First-principles data

(100)-oriented silicon with 13.5 × 10¹⁴ fluorine atoms/cm² added to its bare p(2×2) asymmetric-dimer surface, one impact of a neutral 5 eV Cl atom, normal impact, aimed 0.1 Å from the top Si atom, perpendicular distances of the path 1.30 Å to F 0.8 Å above the top and 1.50 Å to F 0.6 Å above the top, slab temperature 0 K, depth zero at the host's highest atom, positive into the slab, negative above by r2SCAN molecular dynamics (remark: one trajectory, not a mean) => kinetic energy of the projectile (at 1.3 fs) 5.18 eV, kinetic energy of the projectile (at 13.2 fs) 5.14 eV, kinetic energy of the projectile (at 25.1 fs) 4.47 eV, kinetic energy of the projectile (at 42.4 fs) 1.04 eV, kinetic energy of the projectile (at 44.7 fs) 0.67 eV, kinetic energy of the projectile (at 74.3 fs) 0.42 eV
Si0.5Ge0.5(100)-(2×1), with one Cl on each dimer atom, one impact of a neutral 25 eV Kr atom, incident along the normal, on a line that passes 0.53 Å from Cl 2.0 Å above the top and 1.22 Å from Ge at the top, slab at 0 K, depths below the host's highest atom, negative above it by r2SCAN molecular dynamics (remark: one trajectory, not a mean) => kinetic energy of the projectile (at 61.5 fs) 4.26 eV, kinetic energy of the projectile (at 82.9 fs) 3.55 eV, kinetic energy of the projectile (at 187 fs) 0.54 eV, kinetic energy of the projectile (at 313 fs) 0.55 eV, kinetic energy of the projectile (at 397 fs) 0.83 eV, kinetic energy of the projectile (at 523 fs) 1.01 eV
amorphous SiO$_2$ with free OH at a surface density of 1.4 groups/nm², one impact of a neutral 50 eV Ar atom, incident at 55° from the normal, on a line that passes 1.36 Å from O 3.6 Å below the top and 1.60 Å from O 4.2 Å below the top, slab at 0 K, depths below the host's highest atom, negative above it by r2SCAN molecular dynamics (remark: the total energy wasn't well conserved; one trajectory, not a mean; a learned potential made the glass) => kinetic energy of the projectile (at 26 fs) 49.51 eV, kinetic energy of the projectile (at 30.2 fs) 49.50 eV, kinetic energy of the projectile (at 55.5 fs) 45.23 eV, kinetic energy of the projectile (at 74.7 fs) 16.48 eV, kinetic energy of the projectile (at 85.9 fs) 3.90 eV, kinetic energy of the projectile (at 301.3 fs) 1.00 eV
bare monoclinic HfO2(-111), one impact of a neutral 25 eV Kr atom, incident along the normal, on a line that passes 0.80 Å from O 1.2 Å below the top and 1.59 Å from Hf 1.2 Å below the top, slab at 0 K, depths below the host's highest atom, negative above it by r2SCAN molecular dynamics (remark: one trajectory, not a mean) => kinetic energy of the projectile (at 48.9 fs) 5.71 eV, kinetic energy of the projectile (at 69.3 fs) 2.95 eV, kinetic energy of the projectile (at 138.4 fs) 2.57 eV, kinetic energy of the projectile (at 186.4 fs) 3.18 eV, kinetic energy of the projectile (at 234.4 fs) 3.47 eV, kinetic energy of the projectile (at 280.3 fs) 3.48 eV
bare amorphous InGaZnO$_4$, one impact of a neutral 35 eV Ar atom, normally incident, offset 0.1 Å from the centre of the widest interatomic gap at the top, straight-line path 1.13 Å from the O 1.8 Å below the top and 1.83 Å from the Zn 2.4 Å below the top, T$_s$ = 0 K, depth positive into the host from its highest atom, negative above by r2SCAN molecular dynamics (remark: one trajectory, not a mean; a learned potential made the glass) => kinetic energy of the projectile (at 351 fs) 1.64 eV
β-Si$_3$N$_4$(0001) with 6.0 nm⁻² surface Si–H species and 6.0 nm⁻² NH, one impact of a neutral 50 eV Ar atom, normal impact, in-plane distance from the aim point 0.10 Å for H (height 0.6 Å) and 0.53 Å for N (depth 0.2 Å), sample at 0 K, depths referenced to the topmost host atom, negative outward by r2SCAN molecular dynamics (remark: one trajectory, not a mean) => kinetic energy of the projectile (at 24.1 fs) 16.27 eV, kinetic energy of the projectile (at 31.8 fs) 11.55 eV, kinetic energy of the projectile (at 97.2 fs) 1.68 eV, kinetic energy of the projectile (at 151.9 fs) 2.70 eV, kinetic energy of the projectile (at 185.1 fs) 2.97 eV, kinetic energy of the projectile (at 232.1 fs) 3.31 eV
unsupported monolayer h-BN, one impact of a neutral 5 eV O atom, incident along the normal, on a line that passes 0.71 Å from B at the top and 0.73 Å from N at the top, slab at 0 K, at the moment of the greatest force on the projectile by r2SCAN molecular dynamics (remark: the total energy wasn't well conserved; one trajectory, not a mean) => kinetic energy of the projectile 2.00 eV
initially bare TiN(100), after 5.6 exchanges per nm² of N for O, one impact of a neutral 25 eV Ar atom, incident along the normal, on a line that passes 1.02 Å from O at the top and 1.35 Å from Ti 0.2 Å below the top, slab at 0 K, depths below the host's highest atom, negative above it by r2SCAN molecular dynamics (remark: one trajectory, not a mean) => kinetic energy of the projectile (at 1.2 fs) 25.03 eV, kinetic energy of the projectile (at 7.1 fs) 25.02 eV, kinetic energy of the projectile (at 13 fs) 24.85 eV, kinetic energy of the projectile (at 18.9 fs) 23.38 eV, kinetic energy of the projectile (at 26.3 fs) 15.12 eV, kinetic energy of the projectile (at 31.9 fs) 6.65 eV
monolayer of WSe2, one impact of a neutral 5 eV H atom, incident along the normal, aimed at a point 0.1 Å from the highest W atom, on a line that passes 1.84 Å from Se at the top and 1.87 Å from Se at the top, slab at 0 K, depths below the host's highest atom, negative above it by r2SCAN molecular dynamics (remark: one trajectory, not a mean) => kinetic energy of the projectile (at 12.1 fs) 1.66 eV, kinetic energy of the projectile (at 14.5 fs) 4.28 eV, kinetic energy of the projectile (at 16.7 fs) 4.52 eV, kinetic energy of the projectile (at 18.8 fs) 4.85 eV, kinetic energy of the projectile (at 20.9 fs) 4.91 eV, kinetic energy of the projectile (at 23 fs) 4.88 eV
clean Pt(111) surface, one impact of a neutral 4 eV Xe atom, polar angle of incidence 45°, impact parameters of 0.89 Å and 1.11 Å with respect to two first-layer Pt atoms, surface temperature 0 K, depth counted downward from the top host atom by r2SCAN molecular dynamics (remark: one trajectory, not a mean) => kinetic energy of the projectile (at 148.4 fs) 1.64 eV, kinetic energy of the projectile (at 178.4 fs) 1.83 eV, kinetic energy of the projectile (at 214.4 fs) 2.22 eV, kinetic energy of the projectile (at 250.4 fs) 2.31 eV, kinetic energy of the projectile (at 322.4 fs) 2.28 eV, kinetic energy of the projectile (at 358.4 fs) 2.24 eV
initially bare W(110), after adding 14.2 O per nm², one impact of a neutral 25 eV Ar atom, incident along the normal, aimed at a point 0.1 Å from the highest W atom, on a line that passes 1.59 Å from O 1.2 Å above the top and 1.61 Å from O 1.2 Å above the top, slab at 0 K, depths below the host's highest atom, negative above it by r2SCAN molecular dynamics (remark: one trajectory, not a mean) => kinetic energy of the projectile (at 1.2 fs) 25.03 eV, kinetic energy of the projectile (at 7.1 fs) 24.88 eV, kinetic energy of the projectile (at 13 fs) 23.67 eV, kinetic energy of the projectile (at 19.1 fs) 18.86 eV, kinetic energy of the projectile (at 27.2 fs) 5.63 eV, kinetic energy of the projectile (at 30.4 fs) 0.73 eV
single layer of WS$_2$, one impact of a neutral 15 eV Ar atom, perpendicular impact 0.1 Å from the topmost atom (S), trajectory 0.10 Å from S at the top and 1.73 Å from W at −1.6 Å relative to the top, substrate T = 0 K, depth referenced to the highest host atom, negative values above it by r2SCAN molecular dynamics (remark: one trajectory, not a mean) => kinetic energy of the projectile (at 1.3 fs) 15.01 eV, kinetic energy of the projectile (at 8.9 fs) 14.91 eV, kinetic energy of the projectile (at 16.7 fs) 13.86 eV, kinetic energy of the projectile (at 25.1 fs) 8.60 eV, kinetic energy of the projectile (at 29.4 fs) 4.69 eV, kinetic energy of the projectile (at 58.5 fs) 0.43 eV
bare Cu(111), one impact of a neutral 35 eV Ar atom, incident along the normal, aimed at a point 0.1 Å from the middle of the widest gap between the top atoms, on a line that passes 1.36 Å from Cu at the top and 1.47 Å from Cu at the top, slab at 0 K, depths below the host's highest atom, negative above it by r2SCAN molecular dynamics (remark: one trajectory, not a mean) => kinetic energy of the projectile (at 1 fs) 35.03 eV, kinetic energy of the projectile (at 6 fs) 34.93 eV, kinetic energy of the projectile (at 11 fs) 34.55 eV, kinetic energy of the projectile (at 16.1 fs) 32.97 eV, kinetic energy of the projectile (at 21.4 fs) 27.19 eV, kinetic energy of the projectile (at 26.3 fs) 15.94 eV